## Mg2CdHf3N6 (space group P31m)
DFT (PBEsol) results
cell volume per atom: 12.7 Å3/atom